* C9H7AgBF4N7 (space group #11), (1 0 1) surface, 2 F termination above F, B, 4 H and 4 C, from the bulk band edges: HSE electron affinity χ 3.66 eV
* CuAu-I ordered In0.5Ga0.5As, Be-vacancy pair (Be(Ga)–v(As)), ordered arrangement of the alloy atoms: HSE pair binding energy (Be(Ga)[-1] + v(As)[+1] + 2 h⁺ → (Be(Ga)–v(As))[+2], isolated defects minus complex) 0.68 eV, pair binding energy (Be(Ga)[-1] + v(As)[+1] → (Be(Ga)–v(As))[0], isolated defects minus complex) 0.59 eV
* ordered CoSe0.5S1.5 (space group #164): r²SCAN+rVV10 E_form -0.35 eV atom⁻¹
* ZnNi2O3(O2) (space group C2/m), (100) surface, ending in Zn over O: r²SCAN E_vac − EF 4.74 eV
* HfBa2Se2S2 (space group #139), missing S atom: HSE (remark: further charges may be stable) (+2/+1) charge transition level above the VBM 1.38 eV, (+2/+1) charge transition level below the CBM 0.03 eV, (+1/0) charge transition level above the VBM 1.41 eV, (+1/0) charge transition level below the CBM 0.00 eV
* Fe6ScGe4 (space group #166), (0001) surface, a half layer of ScGe2 termination above 3 Fe: r²SCAN sphere-integrated magnetic moment of the topmost iron atoms 2.78 μB
* BiF5 (space group I4/m), W on Bi's site: r²SCAN+rVV10 with HSE06 band edges (remark: further charges may be stable) number of singly occupied orbitals in the +1 charge state 0.00, number of singly occupied orbitals in the 0 charge state 1
* Sn2CaO3 (space group #62): r²SCAN+rVV10 layer exfoliation energy 24.9 meV/Å^2, exfoliation energy 64 meV atom⁻¹, monolayer IP 5.12 eV
* In5AgS8 (space group #216), S interstitial: r²SCAN with HSE06 band edges number of singly occupied orbitals in the +3 charge state 1, number of singly occupied orbitals in the +2 charge state 0.00, number of singly occupied orbitals in the +1 charge state 1, number of singly occupied orbitals in the 0 charge state 0.00
* cryolite-type sodium hexafluorovanadate(III), sodium–vanadium anti-site defect pair, charge: 0: r²SCAN+U site-exchange energy for two neighboring atoms 1.84 eV
* Heusler FeCo2Si, dilute-limit Ga incorporation: r²SCAN (remark: it replaces Si; with a chemical potential of -1.23 eV for the replaced atom) solution energy referenced to the solute's elemental chemical potential -0.86 eV
* GaCdPS (space group #160), missing P atom: r²SCAN with HSE06 band edges (remark: further charges may be stable) ZPL (h⁺ capture at q = 0) 1.23 eV, lattice reorganization energy λ (h⁺ capture, initial q = 0) 0.59 eV, average vibrational quantum for hole capture by a center of charge 0 17 meV, classical barrier for nonradiative hole capture in charge state 0 0.17 eV, peak emission energy Eem for hole capture at charge 0 (if radiative) 0.63 eV, full width at half maximum of the emission band at 300 K for hole capture at charge 0 0.42 eV